AuSi2AsP2 (Cmc21) / HSEsol / volume: 19.5 Å³ per atom
KSrNbWO6 (Pmmm, orthorhombic) / r2SCAN, from the optical spectrum / plasma energy of the free electrons: 4.48 eV
NH4F (P63mc) / optB86b-vdW / net magnetic moment: 0.00 μB per atom
LiLu2AgMg8S12 (C2, monoclinic), temperature: 300 / HSE06 / lattice thermal conductivity in its best direction at 300 K by the Boltzmann equation in HSE06: 1.40 W/(m K) / mean lattice thermal conductivity with one isotope of each element at 300 K by the Boltzmann equation in HSE06: 1.33 W/(m K) / share of the heat-carrying phonons' scattering that is by four-phonon collisions at 300 K by the Boltzmann equation in HSE06: 15.0 % / free path beyond which half of the heat is carried at 300 K by the Boltzmann equation in HSE06: 17.1 nm / lattice thermal conductivity along a at 300 K by the Boltzmann equation in HSE06: 1.40 W/(m K) / lattice thermal conductivity along b at 300 K by the Boltzmann equation in HSE06: 1.23 W/(m K)
Y4C12P3 (P-3m1, trigonal), spin-orbit: if heavy / phonons alone in r2SCAN, at 300 K / phonon-limited resistivity at 300 K in r2SCAN, with any correction for spin-orbit coupling: 24.66 μΩ cm / mean free path of electrons at 300 K in r2SCAN, with any correction for spin-orbit coupling: 11.2 nm
KUS3 (Cmcm) / r2SCAN / calculated Kane energy of the transition across the least direct gap: 0.01 eV
boron monoselenide (BSe) (P-3m1, trigonal) / HSE06+D3 / calculated band gap: 2.49 eV
Mg2Al3Si5 (Pm, monoclinic), (001) surface plane / r2SCAN / surface energy: 0.72 J/m²
W3Si4O8S6 (P-1) / r2SCAN+rVV10 / formation energy: -2.10 eV per atom
KFe2As2 (I4/mmm, tetragonal), double counting: fixed, bands: r2scan, kelvin: 600, wavelength: 5000 / r2SCAN+DMFT at 600 K with no U on the anions and a fixed double counting (remark: as a metal, which may be false) / paramagnet's gap in DMFT's optics: 0.0 eV / reflectance at 5000 nm by DMFT: 70 % / absorption coefficient at 5000 nm by DMFT: 16.5 per μm / weight of the conductivity under 0.5 eV by DMFT, as a share of the bands': 74 % / solar absorptance of a flat surface by DMFT: 57 % / daylight transmittance of a metal's 10 nm film by DMFT: 45 % [observed: KFe2As2 (I4/mmm): band gap 0 eV (a metal, no gap)]
Sr3DyO4 (C2/m, monoclinic) / r2SCAN+rVV10 / bulk modulus: 111 GPa
Ti3P2Se (P63/mmc, hexagonal) / linear response in r2SCAN / electron-phonon coupling λ: 0.30